First-principles data

At the GGA-PBEsol level, Ru5Ir4 (space group I4/mmm) shows a bulk modulus B of 366 GPa.
According to PET-OMat-S+D3(BJ) (machine-learned potential), SiTeS (space group #5) has a bulk modulus B of 14 GPa.